Computed values

DFT (PBEsol) gives cubic dititanium carbide a density of 4.58 g/cm³, an energy above competing phases of 0 meV/atom and a states at Fermi level of 0.36 per eV per atom. r2SCAN+rVV10 gives K₂Cd₃Te₄ (space group #62) a density of 4.93 g/cm³, an energy above competing phases of -4 meV/atom and a cohesive energy of 2.57 eV/atom. Experimentally, K2Cd3Te4 (orthorhombic) has a density of 4.93 g/cm³ (193 K, X-ray density). r2SCAN+rVV10 gives LaGeBi (space group #63) a density of 8.22 g/cm³, an energy above competing phases of 26 meV/atom, a cohesive energy of 4.46 eV/atom and a states at Fermi level of 0.29 per eV per atom. DFT (PBEsol) predicts that HfAu (space group #221) has a density of 16.45 g/cm³, an energy above competing phases of 125 meV/atom and a states at Fermi level of 1.21 per eV per atom. r2SCAN+rVV10 predicts that RbCeTe2 (space group R-3m) has a density of 5.02 g/cm³, an energy above competing phases of -128 meV/atom and a cohesive energy of 4.21 eV/atom. r2SCAN+U gives Ca₂TaMoO₆ (space group #14) a density of 6.14 g/cm³ and an energy above competing phases of -35 meV/atom. r2SCAN meta-GGA gives Li₂Ti₆O₁₃ (lithium hexatitanate) (space group #12) a density of 3.25 g/cm³, an energy above competing phases of 27 meV/atom and a cohesive energy of 6.42 eV/atom. r2SCAN meta-GGA gives CsSbTeO₆ (space group #74) a density of 5.93 g/cm³, an energy above competing phases of -85 meV/atom and a cohesive energy of 4.03 eV/atom.